{"compound": "reaction Rh(C2H4)2(Cp)* → Rh(C2H4)(Cp)* + C2H4* on Rh(111) precovered with 1.3 (Cp) per nm²", "system": "simulation cell of 1.57 nm² in the surface plane", "method": "optB88-vdW//rev-vdW-DF2", "remark": "the same calculation in rev-vdW-DF2 missed its lab check on clean surfaces' barriers; any barrier to entering the layer is left out", "apparent activation barrier, referenced to the gas-phase reactant [eV]": -0.16}
{"compound": "reaction Ru(PhEt)(chd)* → Ru(cyclo[CH2CHCHCHCHCH])(PhEt)* + H* on Ru(0001) precovered with 3.8 NH per nm²", "system": "1.59 nm² cell, PhEt: ethylbenzene, chd: 1,3-cyclohexadiene", "method": "optB88-vdW//rev-vdW-DF2", "remark": "the same calculation in rev-vdW-DF2 missed its lab check on clean surfaces' barriers; any barrier to entering the layer is left out", "apparent activation barrier, referenced to the gas-phase reactant [eV]": -0.30}